Calculated properties

formula & space group & functional & N(E) within ~0.4 eV of E$_F$ [states/eV per atom] & maximum spin magnetic moment on a single atom [μB] \\
\hline
Fe2GaGe & Fm-3m & WC & 1.006 & 0.000 \\